Q: What does DFT-r2SCAN give for Pd substituting for Ni (5-fold site) in TiNi2Si3 (space group I4/mmm) (1 in 16)?
A: The substitution energy E_sub is 0.96 eV.

Q: What does DFT-HSE06 give for Sc substituting for Ca in CaZnHf2N4 (space group Cmcm) (1 in 4) (remark: doubtful: it includes the strain energy of another functional's geometry)?
A: The substitution energy E_sub is -0.35 eV.

Task: estimate the DFT-HSE06 result for an As-for-S substitution in ordered Mg0.5Hg0.5S (space group I-42d, no. 122) (substituted fraction x = 1/16) (remark: doubtful).
Answer: substitution energy E_sub 2.62 eV

Q: What does DFT-r2SCAN give for Ge substituting for Ga in AuGa2Se4 (space group P-42m) (1 in 8)?
A: The substitution energy E_sub is 0.76 eV.

Q: What does SevenNet-l3i5 (machine-learned potential) give for a Pd-for-Ni substitution in ZrNi2Si2 (space group I4/mmm, no. 139) (substituted fraction x = 1/10)?
A: The substitution energy E_sub is 0.29 eV.

Task: estimate the DFT-PBEsol result for Ga substituting for Si (site 1 of 3) in ZrTi2Pt3Si3 (space group P3m1) (1 in 12).
Answer: substitution energy E_sub 0.93 eV

Task: estimate the DFT-PBEsol result for a Br-for-Te substitution in 1T-palladium ditelluride (substituted fraction x = 1/18).
Answer: substitution energy E_sub 0.06 eV

Task: estimate the DFT-r2SCAN result for a Ge-for-Sb substitution (site 3 of 3) in ordered AlAs0.625Sb0.375 (space group P1, no. 1) (substituted fraction x = 1/6) (remark: doubtful).
Answer: substitution energy E_sub 0.92 eV

Task: estimate the DFT-PBEsol result for a Zn-for-Mn substitution in Mn2VPO7 (space group Cm, no. 8) (substituted fraction x = 1/8) (remark: doubtful: the cell isn't fully relaxed).
Answer: substitution energy E_sub 0.03 eV

Task: estimate the r2SCAN+SOC result for a Se-for-S substitution (site 1 of 3) in Y3CuSiS7 (space group P63, no. 173) (substituted fraction x = 1/28) (remark: doubtful: it includes the strain energy of another functional's geometry).
Answer: substitution energy E_sub 0.51 eV

Q: What does MACE-MPA-0+D3(BJ) (machine-learned potential) give for an Al-for-In substitution (next to 2 S and 2 Se) in AgIn5S4Se4 (space group P-42m, no. 111) (substituted fraction x = 1/10)?
A: The substitution energy E_sub is -0.85 eV.

Task: estimate the DFT-r2SCAN result for a Ga-for-Nb substitution in L10 NbIr (substituted fraction x = 1/16).
Answer: substitution energy E_sub 0.29 eV